Calculated properties

compound & space group & case & theory & remark & result \\
\hline
CaAg3Ge & P4mm, No. 99 & - & DFT (PBEsol) & - & DOS near E_F (about ±0.2 eV) 0.456 states/eV per atom; isotropic shear modulus μ (Hill approximation) 20.91 GPa; VRH Young's modulus 57.07 GPa; elastic tensor component C11 82.70 GPa; elastic tensor component C12 50.91 GPa; elastic tensor component C13 73.63 GPa \\
Sn3C & R-3m, No. 166 & - & r2SCAN meta-GGA & - & DOS near E_F (about ±0.2 eV) 0.303 states/eV per atom \\
AuInTe4 & C2/m & -1.5% biaxial strain in the (001) plane & HSE06 hybrid DFT & - & DOS near E_F (about ±0.2 eV) 0.098 states/eV per atom; E_strain 2.320 meV per atom; direction-averaged in-plane stress σ_ip (positive for tension) -0.792 GPa \\
BaRh3Sn2 & P6/mmm, No. 191 & - & WC & doubtful: the k-mesh, or the interpolation on it, may be too coarse & DOS near E_F (about ±0.2 eV) 0.332 states/eV per atom \\
ZnSe & Fm-3m & +2% biaxial strain in the (001) plane & HSE06 hybrid DFT & - & DOS near E_F (about ±0.2 eV) 0.165 states/eV per atom; average v_F 3.811 10⁵ m/s; E_strain 6.022 meV per atom; direction-averaged in-plane stress σ_ip (positive for tension) 2.393 GPa \\
PtNO2F6 & Cmmm, No. 65 & at 1.5 GPa & r2SCAN meta-GGA & - & DOS near E_F (about ±0.2 eV) 0.533 states/eV per atom; spin polarisation near the Fermi level -93.95 %; maximum local spin moment 0.417 Bohr magnetons \\
β1-Cu3Al & Fm-3m & +1% uniaxial strain along [001] & DFT (PBEsol) & - & DOS near E_F (about ±0.2 eV) 0.266 states/eV per atom; average v_F 11.76 10⁵ m/s \\
BaFe2PAs & I4mm, No. 107 & - & MS-PBEl & - & DOS near E_F (about ±0.2 eV) 0.580 states/eV per atom \\